Computed values

[r2SCAN meta-GGA] Ca3Ni2Pt7 in R-3m, #166: relative change in magnetic moment per unit volumetric strain, (dM/M)/(dV/V) = 3.47, bulk modulus −V(∂P/∂V) = 153 GPa